Computed values

DFT-r2SCAN run on double perovskite HfLa2MgO6, 300 K finished: single-grain lattice thermal conductivity κl (a axis, 100 nm grain) = 2.6 W/m-K, single-grain lattice thermal conductivity κl (b axis, 100 nm grain) = 2.4 W/m-K, phonon thermal conductivity in the c direction inside one 100 nm grain = 2.7 W/m-K
DFT-r2SCAN run on Ca2N3V [C2/c, #15], 300 K finished: single-grain lattice thermal conductivity κl (a axis, 100 nm grain) = 2.9 W/m-K, single-grain lattice thermal conductivity κl (b axis, 100 nm grain) = 2.6 W/m-K, phonon thermal conductivity in the c direction inside one 100 nm grain = 2.7 W/m-K